Computed values

Formula & Case & Functional & Remark & Nuclear quadrupole coupling constant C_Q of ¹⁷O [MHz] \\
\hline
amorphous InGaZnO4 of low density (5.53 g/cm³) & O atom (bonded to 1 In, 1 Ga and 1 Zn at 1.90 to 2.09 Å), defect-free, quenched sample 7 & r2SCAN with semicore states & such values missed their lab check; a learned potential made the glass & 3.98 \\